Ta3Mo2Ni4 (space group I4/mmm) by r²SCAN → density 12.70 g/cm³, energy relative to competing phases 37 meV/atom, cohesive energy per atom 6.22 eV/atom, N(EF) 0.46 per eV per atom
CuTi2O5 (space group Cmcm) by r2SCAN+U → density 4.35 g/cm³, energy relative to competing phases 84 meV/atom
Ta5S2 (space group I4/mmm) by r2SCAN+rVV10 → density 13.54 g/cm³, energy relative to competing phases 36 meV/atom, cohesive energy per atom 7.44 eV/atom, N(EF) 0.40 per eV per atom
BaSrCrTaO6 (space group F-43m) by r2SCAN+rVV10 → density 7.32 g/cm³, energy relative to competing phases 6 meV/atom, cohesive energy per atom 6.54 eV/atom